Computed values

| Crystal | Space group | Theory | Density of states within about 0.2 eV of the Fermi level [states/eV per atom] |
|---|---|---|---|
| Ag3NiAl4 | P4/mmm | optB86b-vdW | 0.328 |